Computed values

Formula & Symmetry & System & Theory & Electron work function [eV] \\
\hline
(100)-oriented IrPdSnZn surface & I$\bar{4}$m2 & film thickness 12.4 Å & r2SCAN & 4.60 \\
(001)-oriented Ge$_2$Rh$_4$Y surface & P4$_2$/mnm & film thickness 5.8 Å & HSE06 & 4.44 \\